| Crystal | Space group | System | Functional | Remark | Result |
|---|---|---|---|---|---|
| a shorted capacitor of polar (Pca21) ZrO2 (111) between Ru(0001) electrodes | - | 6 cation planes thick, hcp Ru strained to fit the film, abrupt single-domain model, polarization counted from cubic fluorite, with 1/2 O removed for each outermost cation at its top interface, polarized away from the top interface | TASK on r2SCAN+rVV10 geometries | not checked against measurements | shift of the top interface's electron barrier from the stoichiometric interface's -0.21 eV |
| H at an interstitial site in amorphous In-Sn oxide (In:Sn = 1:1 at. ratio) | - | - | DD-PBE0 | a learned potential made the glass; leaves out levels buried in the valence band | standard deviation over sites of the filled Kohn-Sham level of H (charge -1) 0.27 eV |
| aqueous conversion of [Hf(C3H2O4)2(OH)(H2O)2]⁻ (pentagonal bipyramidal, singlet, ligand bound by 4 carboxyl O) to [Hf(C3H2O4)2(OH)(H2O)]⁻ (octahedral, singlet, ligand bound by 4 carboxyl O) | - | balanced by liquid water; ligand, in any protonation state: malonate | PBE0-D3(BJ)/SMD//B3LYP-D4 with no outer waters | not checked against measurements | standard Gibbs energy change at 25 °C -8.3 kJ/mol |
| wurtzite GaN with Li on 2.08% of the cation sites and Hf on 4.17% of the cation sites | - | stress-free, one quasi-random Ga45Hf2LiN48 cell, uniform polarization reversal through the layered hexagonal structure | r2SCAN+rVV10 | - | mean travel of the anions relative to the cations 1.267 Å; effective charge of an anion over its travel -2.97 e |
| previously adsorbate-free (110) face of rutile-structure SnO<sub>2</sub> in which 2 bromine atoms take the place of each of 1.6 oxygen atoms per nm² | - | reaction O(surface) + Br2(g) → 2 Br(surface) + 1/2 O2(g), 1.29 nm² supercell | HSE06//r2SCAN+rVV10 | not checked against measurements; sensitive to the slab's thickness | mean reaction energy (from zero up to this coverage) -0.67 eV |
| diffusive transport of hafnium along the Rh(111)/TiN(111) coincidence interface (TiN terminated by Ti) | - | coincidence-site match of 16:13 surface cells, θ = 13.9°, TiN strain -0.4%, -0.4% | PBEsol | the same calculation in r2SCAN missed its lab check; an idealized interface; metastable, as the host can rebuild around the defect | activation energy including any defect formation (along [-101]) 3.47 eV; activation energy including any defect formation (along [1-21]) 3.47 eV; activation energy in the easiest direction minus the bulk's -0.40 eV; activation energy in the easiest direction minus the bulk's, plus the segregation energy -0.40 eV |
| hydroxylated α-Al2O3(0001), with 15.3 bridging OH per nm² | - | reaction O-H* + SiMe4 → O-SiMe3* + CH4 (first ligand exchange), 1.37 nm² cell | r2SCAN+rVV10 | this method missed its lab check on barriers | activation barrier (from the adsorbed state) 2.36 eV; transition-state energy (relative to the separated reactants) 1.92 eV; reverse barrier (from the adsorbed products) 1.72 eV; overall barrier (largest rise from any state to a later one, desorption included) 2.36 eV |
| NiPr<sub>2</sub>⁺ (rearranged structure) + SbCl<sub>2</sub>⁻ ion-pair channel of electron collisions with SbCl<sub>2</sub>(NiPr<sub>2</sub>) in the gas phase | - | - | ωB97M-V//ωB97X-D3(BJ) | not checked against measurements; a ground state's spin is unsure | thermochemical threshold energy at 0 K 5.10 eV |
| anatase titanium(IV) oxide | I4<sub>1</sub>/amd, No. 141 | (Mg<sub>Ti</sub> + F<sub>O</sub>) complex, charge 0, spin 1/2, about C2v symmetry, nucleus: Ti with 6 O at 1.84 to 2.07 Å, 2.07 Å from the atom with the most spin, mean of 2 alike | r2SCAN on HSE06 geometries | this charge is never the stable one | quadrupole coupling eQVzz/h of ⁴⁷Ti 15.9 MHz; net spin on the atom (in its Voronoi cell) -0.025 electrons |
| clean Mo(110) | - | band of the C-H stretch of CH3 bonded to Ga and Mo (the lower in wavenumber of 2 such; one mode per cell) at the reacting site after the step GaMe3 → GaMe2* + Me*, 1.1 nm² surface cell | rev-vdW-DF2 | the product may have lower forms | mean length of the stretching bonds 1.116 Å |
| splitting of chemisorbed CH<sub>3</sub>CCHC(CH<sub>3</sub>)O into adsorbed CH<sub>3</sub>CCHCCH<sub>3</sub> and an oxygen adatom on Al-terminated NiAl(100) | - | - | harmonic transition-state theory on rev-vdW-DF2 | this method missed its lab check on barriers; a lower path, on which other bonds change too, may exist | log10 of the forward rate constant in s⁻¹ (200 °C) 8.7; log10 of the forward rate constant in s⁻¹ (300 °C) 9.5; log10 of the forward rate constant in s⁻¹ (400 °C) 10.0; log10 of the backward rate constant in s⁻¹ (300 °C, per site at unit coverages) -2.6 |
| bare β-Ga2O3(010) | - | reacted AlCl3 (split into AlCl2 (on Ga and O) and Cl (on Ga)), coverage 0.73 per nm² | r2SCAN on r2SCAN+rVV10 geometries | the surface is metastable, as it has a lower form; other products may be lower | shift of the vacuum level by the adsorbate (relative to the adsorbate-free surface) 0.38 eV |
| the transition state for diffusion of O into the N-terminated ε-TaN(10-11) surface | - | 1.2 O atoms/nm², between its most stable site up to 2.15 Å deep and that 2.15 to 4.3 Å deep | rev-vdW-DF2 | the saddle leads to a state with a displaced host atom | largest displacement of a host atom 1.86 Å; strain energy of the host lattice 2.80 eV |
| ZrC (zirconium(IV) carbide) | Fm-3m, No. 225 | Si<sub>Zr</sub> | PBEsol on r2SCAN geometries | not checked against measurements | solution energy (against bulk Si and bulk Zr) 5.45 eV |
| bixbyite diindium trioxide | Ia-3, No. 206 | (H<sub>i</sub> + C<sub>O</sub>) complex, charge 0, spin 1/2, about C1 symmetry, nucleus: H with 1 C at 1.10 Å, part of the defect, 1.1 Å from the atom with the most spin | DD-PBE0 on HSE06 geometries | this charge is never the stable one | isotropic ¹H hyperfine coupling a -37.7 MHz; axial ¹H hyperfine coupling b (A∥ = a + 2b) -15.7 MHz; net spin on the atom (in its Voronoi cell) 0.066 electrons |
| rhombohedral dibismuth triselenide | - | Cl<sub>Se</sub>, substitutional on Wyckoff letter c (multiplicity 6), bismuth coordination number 3, mean neighbour distance 2.85 Å | DD-RSH-CAM | a further charge may be stable; this method missed its lab check | highest stable charge 1 e; lowest stable charge 0.00 e |